DFT results

Crystal, Symmetry, Method, Remark, Energy relative to the composition-weighted average of Zr2N2Te and Zr2N2S in their P-3m1 forms [meV per atom]
Zr6N6Te2S, P-31m, r2SCAN meta-GGA, doubtful: the cell and its end members may not have kept one structure, 38.72
Zr6N6TeS2, P-31m, DFT-LDA, doubtful: it includes the strain energy of another functional's geometry, 44.66